First-principles data

formula; space group; case; theory; remark; computed bandgap [eV]; experiment
Pb3Zn5S6Te2; P3m1; constrained to the Cd3Zn5S6Te2 lattice; DFT-r2SCAN; -; 0.89; -
rock-salt aluminium nitride; -; -; r²SCANh; -; 6.28; AlN (P63mc): band gap = 6.02 eV (298 K, direct)
InTi4NiSe8; F-43m; on the lattice of InCr4NiSe8; DFT-HSE06; -; 0.00; -
AsNS2F6; C2/m; -; rev-vdW-DF2; -; 2.42; -
Y2TiLi6; P6/mmm; -; PBEsol+DMFT; -; 0.00; -
CsHgN3O6; R3; under biaxial strain of -3% in the (0001) plane; DFT-HSE06; doubtful: two programs disagree under PBEsol; 2.65; -
CoPt2Ni; P4/mmm; -; DFT-PBEsol; -; 0.00; -
75R-carborundum; -; -; B3LYP; -; 3.58; SiC (4H, P63mc): band gap = 3.2 eV (300 K)
Pd3Sn; Fm-3m; -; SCAN; -; 0.00; -
CO2 (carbon dioxide); Pbcn; under 4.5 GPa pressure; evGW0@r²SCAN; -; 10.94; -
MoS2 (moly disulfide); P-6m2; ε_biax = +3% in the (0001) plane, all other strains zero; TASK; -; 0.71; -
CuSn2Sb3; Cm; -; DFT-r2SCAN; -; 0.00; -